DFT results

Q: What does PET-OMat-S (machine-learned potential) give for Cd7Se2Te5 (space group R3m, #160)?
A: The lowest q = 0 optical phonon frequency ν_opt (minus sign if imaginary) is 16.83 cm^-1.

Q: What does MACE-MPA-0 (machine-learned potential) give for Fe3Ni6GeSi2 (space group P-3m1, #164)?
A: The lowest q = 0 optical phonon frequency ν_opt (minus sign if imaginary) is 43.92 cm^-1.

Task: estimate the PET-MAD-S 1.6 (machine-learned potential) result for HgSnN2 (space group R3m, #160).
Answer: lowest q = 0 optical phonon frequency ν_opt (minus sign if imaginary) 48.43 cm^-1

Task: estimate the PBEsol result for w-BAs ((0001) biaxial strain, ε_∥ = +2.4%, ε_⊥ = 0).
Answer: lowest q = 0 optical phonon frequency ν_opt (minus sign if imaginary) 129.2 cm^-1 and mean high-frequency relative permittivity 9.894

Task: estimate the MACE-MPA-0 (machine-learned potential) result for Sn4GeC3 (space group P-43m).
Answer: lowest q = 0 optical phonon frequency ν_opt (minus sign if imaginary) 94.55 cm^-1

Task: estimate the PET-OMAD-S (machine-learned potential) result for CuGaSTe (space group I2_12_12_1, #24).
Answer: lowest q = 0 optical phonon frequency ν_opt (minus sign if imaginary) 51.99 cm^-1

Q: What does SevenNet-0 (machine-learned potential) give for Sr2HfFeO6 (space group Fm-3m)?
A: The lowest q = 0 optical phonon frequency ν_opt (minus sign if imaginary) is -102.2 cm^-1.

Q: What does PBEsol give for AlCu (space group P4/mmm, #123) ((110) biaxial strain, ε = +1%)?
A: The lowest q = 0 optical phonon frequency ν_opt (minus sign if imaginary) is 228.8 cm^-1.

Q: What does LDA give for ReSTe (space group R3m, #160)?
A: The lowest q = 0 optical phonon frequency ν_opt (minus sign if imaginary) is 106.0 cm^-1.

Q: What does CHGNet 0.3.0 (machine-learned potential) give for Ga2S3 (space group R-3c, #167) ((0001) biaxial strain, ε = +3.6%)?
A: The lowest q = 0 optical phonon frequency ν_opt (minus sign if imaginary) is 36.02 cm^-1.

Task: estimate the LDA result for fluorite-type MgF2.
Answer: lowest q = 0 optical phonon frequency ν_opt (minus sign if imaginary) 284.3 cm^-1 and mean high-frequency relative permittivity 2.124
Experiment gives MgF2 (rutile, P42/mnm) an electronic permittivity of 1.91.

Task: estimate the PBE+D3(BJ) result for 2H-SnS2.
Answer: lowest q = 0 optical phonon frequency ν_opt (minus sign if imaginary) 200.0 cm^-1 and mean high-frequency relative permittivity 8.060
Experimentally, it has an electronic permittivity of 7.6 (in the basal plane, infrared reflectivity).

Task: estimate the PBE result for cubic CsSnBr3 (-2% uniaxial strain parallel to [110]).
Answer: lowest q = 0 optical phonon frequency ν_opt (minus sign if imaginary) -34.17 cm^-1

Q: What does MACE-MPA-0 (machine-learned potential) give for Cs2AuAlI6 (space group P4/mmm, #123)?
A: The lowest q = 0 optical phonon frequency ν_opt (minus sign if imaginary) is -149.1 cm^-1.

Q: What does r2SCAN+D3(BJ) give for B1 LiCl ((001) biaxial strain, ε = -2%) (remark: doubtful)?
A: The lowest q = 0 optical phonon frequency ν_opt (minus sign if imaginary) is 225.0 cm^-1.

Q: What does PET-MAD-S 1.6 (machine-learned potential) give for SrAl4 (space group I4/mmm, #139) ((100) biaxial strain, ε_∥ = +1.6%, ε_⊥ = 0)?
A: The lowest q = 0 optical phonon frequency ν_opt (minus sign if imaginary) is 86.56 cm^-1.

Task: estimate the MACE-MPA-0 (machine-learned potential) result for HfSiC2 (space group P3m1, #156).
Answer: lowest q = 0 optical phonon frequency ν_opt (minus sign if imaginary) -32.30 cm^-1

Task: estimate the bond-order (force field) result for hexagonal ZnTe (space group P6_3mc, #186) (-1% uniaxial strain parallel to [0001]).
Answer: lowest q = 0 optical phonon frequency ν_opt (minus sign if imaginary) 60.21 cm^-1

Q: What does MACE-MPA-0 (machine-learned potential) give for TaRuC2 (space group P-6, #174)?
A: The lowest q = 0 optical phonon frequency ν_opt (minus sign if imaginary) is -71.58 cm^-1.

Task: estimate the PET-OMAD-S (machine-learned potential) result for Ba2ZrS4 (space group I4/mmm, #139) ((001) biaxial strain, ε_∥ = +1%, ε_⊥ = 0).
Answer: lowest q = 0 optical phonon frequency ν_opt (minus sign if imaginary) 35.12 cm^-1

Task: estimate the PBE result for InBNAs (space group R3m, #160) (using the InBNP cell parameters).
Answer: lowest q = 0 optical phonon frequency ν_opt (minus sign if imaginary) 102.0 cm^-1

Task: estimate the PET-OMat-S (machine-learned potential) result for TiHf2NbSi4 (space group Pmmm).
Answer: lowest q = 0 optical phonon frequency ν_opt (minus sign if imaginary) -30.96 cm^-1

Task: estimate the PBEsol result for ordered Ge0.25Si0.75 (space group P2/m, #10).
Answer: lowest q = 0 optical phonon frequency ν_opt (minus sign if imaginary) 76.81 cm^-1

Task: estimate the PBE result for NbWMo2 (space group Fm-3m, #225).
Answer: lowest q = 0 optical phonon frequency ν_opt (minus sign if imaginary) 181.9 cm^-1